[PBEsol on HSE06 geometries] zinc-blende GaAs, substitutional iridium on the gallium site (IrGa), charge 0, spin 1, about Cs symmetry, nucleus: As with 1 Ir at 2.40 Å and 3 Ga at 2.45 to 2.49 Å, 2.4 Å from the atom with the most spin, mean of 2 alike (remark: the ground state is unsure; the isotropic part lacks core polarization; in a test radical the isotropic part was over 25% off the all-electron value): isotropic ⁷⁵As hyperfine coupling a = 48.7 MHz, axial ⁷⁵As hyperfine coupling b (A∥ = a + 2b) = 14.9 MHz